First-principles data

| Compound | Space group | Case | Functional | Remark | Result |
|---|---|---|---|---|---|
| Ni6Zn8Ga(0001) surface | R-3 | 9.7 Å film | GGA-PBEsol | - | density of states N(E) averaged over approximately EF ± 0.2 eV 0.618 states/eV per atom |
| LuRhSn(10-10) surface | P-62m | 19.5 Å film | GGA-PBEsol | - | density of states N(E) averaged over approximately EF ± 0.2 eV 0.632 states/eV per atom |
| EuAu2Ge2 | I4/mmm | - | HISS | - | density of states N(E) averaged over approximately EF ± 0.2 eV 0.247 states/eV per atom; spin polarization near the Fermi level 1.88 %; maximum spin magnetic moment on a single atom 6.977 μB |
| MgIn6Sn2 | P-3m1 | (0001) surface, 9.9 Å film | LDA (VWN) | doubtful | density of states N(E) averaged over approximately EF ± 0.2 eV 0.667 states/eV per atom |